MgZr4Cu (space group P4/mmm), neutral Zr-on-Cu antisite, 24-atom cell, from the pure elements by PBEsol => defect formation enthalpy ΔHf 1.6 eV